{"compound": "unsupported (-101) nanosheet comprising 16 cationic layers of m-HfO2 (P21/c)", "system": "bare", "method": "r²SCAN+rVV10", "remark": "not checked against measurements", "interlayer separation Δz between cation planes 7 and 8 (plane 1 at the surface, two-face average) [angstrom]": 1.967, "interlayer separation Δz between cation planes 8 and 9 (plane 1 at the surface, two-face average) [angstrom]": 1.968}
{"compound": "isolated slab with 8 metal-atom layers built from bulk P42/nmc Hf0.5Zr0.5O2 in the (101) orientation", "system": "indexed on a 3.6 × 3.6 × 5.2 Å cell, Hf and Zr in alternate planes, in-plane lattice relaxed, with areas as cut, bare", "method": "r²SCAN+rVV10", "remark": "not checked against measurements", "vertical distance from cation layer 7 to cation layer 8, counted from the face where the vacuum level is higher [angstrom]": 2.966}
{"compound": "slab model of the orthorhombic Pca21 ZrO2 (011) surface (free-standing, 12 cation layers)", "system": "polar axis c, 1×2 cell, with 1 × (O²⁻ added on the positive face and O²⁻ taken off on the negative face) per 76 Å² cell", "method": "r²SCAN+rVV10", "remark": "not checked against measurements", "interlayer separation Δz between cation planes 7 and 8 (plane 1 at the positive polar surface) [angstrom]": 1.784, "interlayer separation Δz between cation planes 8 and 9 (plane 1 at the positive polar surface) [angstrom]": 1.808, "interlayer separation Δz between cation planes 9 and 10 (plane 1 at the positive polar surface) [angstrom]": 1.770, "interlayer separation Δz between cation planes 10 and 11 (plane 1 at the positive polar surface) [angstrom]": 1.884, "interlayer separation Δz between cation planes 11 and 12 (plane 1 at the positive polar surface) [angstrom]": 1.619}